Calculated properties

Ir(cod)* → Ir* + cod* on Ir(100), cod: 1,5-cyclooctadiene
functional: harmonic transition-state theory on rev-vdW-DF2
remark: this method missed its lab check on barriers; a much lower path may exist; no saddle was found on the path
log10 of the forward rate constant in s⁻¹ (200 °C): -1.2
log10 of the forward rate constant in s⁻¹ (300 °C): 1.4
log10 of the forward rate constant in s⁻¹ (400 °C): 3.2
log10 of the backward rate constant in s⁻¹ (300 °C, per site at unit coverages): 5.6

reaction HfCp2* + H* → Hf(Cp)* + CpH* on Si-terminated HfSi(210) (axes b < c < a)
functional: harmonic transition-state theory on rev-vdW-DF2
remark: this method missed its lab check on barriers; the saddle is only one stage's, and another may be higher; a lower path, on which other bonds change too, may exist; DFT didn't follow the whole path
log10 of the forward rate constant in s⁻¹ (200 °C, per site at unit coverages): -2.3
log10 of the forward rate constant in s⁻¹ (300 °C, per site at unit coverages): 0.5
log10 of the forward rate constant in s⁻¹ (400 °C, per site at unit coverages): 2.5
log10 of the backward rate constant in s⁻¹ (300 °C, per site at unit coverages): 4.7

reaction Cu(P(CH3)3)(acac)* → Cu(acac)* + P(CH3)3* on Al-terminated θ-CuAl2(001) precovered with 5.5 CH3 per nm², 1.83 nm² cell, acac: acetylacetonate
functional: harmonic transition-state theory on r2SCAN+rVV10//rev-vdW-DF2
remark: the same calculation in rev-vdW-DF2 missed its lab check on clean surfaces' barriers; the surface itself rearranges; the layer rearranges into a higher form than its reference, and a lower one may exist; it may split as it lands; the saddle has no imaginary mode on a rigid slab; may be too fast, as any rise to the separated fragments isn't counted; further bonds break past the saddle
log10 of the forward rate constant in s⁻¹ (200 °C): -3.7
log10 of the forward rate constant in s⁻¹ (300 °C): -1.0
log10 of the forward rate constant in s⁻¹ (400 °C): 0.9

reaction Al(N(CH3)2)(acac)* → Al(acac)* + N(CH3)2* on Al-terminated Ni2Al3(10-11), acac: acetylacetonate
functional: harmonic transition-state theory on RPBE//rev-vdW-DF2
log10 of the forward rate constant in s⁻¹ (200 °C): 5.5
log10 of the forward rate constant in s⁻¹ (300 °C): 6.9
log10 of the forward rate constant in s⁻¹ (400 °C): 7.9
log10 of the backward rate constant in s⁻¹ (300 °C, per site at unit coverages): 6.2

(CH3)2NNH2* dissociation to CH3N(CH2)NH2* + H* on CH2CHCH2/Rh(111) with 3.0 CH2CHCH2 species/nm², slab area 1.01 × 10⁻¹⁴ cm² per cell
functional: harmonic transition-state theory on rev-vdW-DF2
remark: this method missed its lab check on clean surfaces' barriers; the barrier may be too high, as the path starts above the reactants' lowest state; the layer rearranges into a higher form than its reference, and a lower one may exist; may be too fast, as any rise to the separated fragments isn't counted
log10 of the forward rate constant in s⁻¹ (200 °C): 5.0
log10 of the forward rate constant in s⁻¹ (300 °C): 6.4
log10 of the forward rate constant in s⁻¹ (400 °C): 7.5

the reaction CH3CH* → CH2CH* + H* on Al/Ru-terminated RuAl(110)
functional: harmonic transition-state theory on optB88-vdW//rev-vdW-DF2
remark: the same calculation in rev-vdW-DF2 missed its lab check on barriers
log10 of the forward rate constant in s⁻¹ (200 °C): 12.1
log10 of the forward rate constant in s⁻¹ (300 °C): 12.3
log10 of the forward rate constant in s⁻¹ (400 °C): 12.5
log10 of the backward rate constant in s⁻¹ (300 °C, per site at unit coverages): 8.5

the reaction CH3OH* → CH3* + OH* on Ru(10-15) precovered with 1.2 dmbd per nm², 1.69 nm² cell, dmbd: 2,3-dimethylbutadiene
functional: harmonic transition-state theory on r2SCAN+rVV10//rev-vdW-DF2
remark: the same calculation in rev-vdW-DF2 missed its lab check on clean surfaces' barriers
log10 of the forward rate constant in s⁻¹ (200 °C): -0.1
log10 of the forward rate constant in s⁻¹ (300 °C): 2.2
log10 of the forward rate constant in s⁻¹ (400 °C): 3.8
log10 of the backward rate constant in s⁻¹ (300 °C, per site at unit coverages): -13.1
log10 of the reaction probability per collision from the gas (300 °C, if the layer doesn't block it): -4.6

the reaction Al(C2H5)F* → Al(C2H5)* + F* on Al-terminated D023-ZrAl3(110)
functional: harmonic transition-state theory on optB88-vdW//rev-vdW-DF2
remark: the same calculation in rev-vdW-DF2 missed its lab check on barriers
log10 of the forward rate constant in s⁻¹ (200 °C): 8.3
log10 of the forward rate constant in s⁻¹ (300 °C): 9.2
log10 of the forward rate constant in s⁻¹ (400 °C): 9.8
log10 of the backward rate constant in s⁻¹ (300 °C, per site at unit coverages): 10.7

Si3H8* → SiH3SiH2SiH2* + H* on F-precovered, Si-terminated TaSi2(10-12) (15.7 F/nm²), slab area 1.53 × 10⁻¹⁴ cm² per cell
functional: harmonic transition-state theory on r2SCAN+rVV10//rev-vdW-DF2
remark: the same calculation in rev-vdW-DF2 missed its lab check on clean surfaces' barriers; the surface itself rearranges; the layer rearranges into a lower form than its reference; an adsorbed state may be short-lived; it may split as it lands; the layer has a lower arrangement that the search missed; counts from the reactant's rearranged layer; the search may have missed a lower arrangement of the layer; may include a further rebuilding of the surface
log10 of the forward rate constant in s⁻¹ (200 °C): 2.7
log10 of the forward rate constant in s⁻¹ (300 °C): 4.4
log10 of the forward rate constant in s⁻¹ (400 °C): 5.6

CH3CH(CH2)NC(CH2)NCH(CH3)CH3* → CH3CH(CH3)NC(CH2)NCH(CH2)CH2* + H* on the Ni/Si-terminated NiSi(010) surface (lattice parameters b < a < c)
functional: harmonic transition-state theory on rev-vdW-DF2
remark: this method missed its lab check on barriers; the surface itself rearranges
log10 of the forward rate constant in s⁻¹ (200 °C): 2.8
log10 of the forward rate constant in s⁻¹ (300 °C): 4.5
log10 of the forward rate constant in s⁻¹ (400 °C): 5.7

reaction MoI4* + Si* -> MoI3* + SiI* on silicon-terminated Mo3Si(110) precovered with 8.9 Si/nm², slab area 1.35 × 10⁻¹⁴ cm² per cell
functional: harmonic transition-state theory on RPBE//rev-vdW-DF2
remark: may be too fast, as any rise to the separated fragments isn't counted
log10 of the forward rate constant in s⁻¹ (200 °C, per site at unit coverages): 7.1
log10 of the forward rate constant in s⁻¹ (300 °C, per site at unit coverages): 8.0
log10 of the forward rate constant in s⁻¹ (400 °C, per site at unit coverages): 8.7

the reaction N2H4* → 2 NH2* on Mo(110) precovered with 2.7 N(CH3)2 per nm², 1.12 nm² cell
functional: harmonic transition-state theory on RPBE//rev-vdW-DF2
log10 of the forward rate constant in s⁻¹ (200 °C): 12.0
log10 of the forward rate constant in s⁻¹ (300 °C): 12.2
log10 of the forward rate constant in s⁻¹ (400 °C): 12.4
log10 of the backward rate constant in s⁻¹ (300 °C, per site at unit coverages): -14.4